compound	space group	case	method	remark	formation energy [eV per atom]
YInGaAlN4	Cm	-	PBE+SOC	doubtful: it includes the strain energy of another functional's geometry	-0.80
GeBi2Te4	R3m	two-dimensional structure, 1 layer	PET-OMat-S (machine-learned potential)	doubtful: it includes the strain energy of another functional's geometry	-0.15
K4SeTe	R-3m	-	MACE-MPA-0 (machine-learned potential)	-	-1.07
Mo4S7Se	Cm	-	r2SCAN+D3(BJ)	-	-1.02